Computed values

When tetragonal MgZr2Ti (P4/mmm, #123) is calculated with r2SCAN, the ρλ along the c-axis is 19.62 10⁻¹⁶ Ω m².